[B3LYP] AlLaS3 (R-3c) (remark: doubtful: the cell and its end members may not have kept one structure): E_mix (ref. La2S3 and Al2S3, both R-3c) = 85.34 meV per atom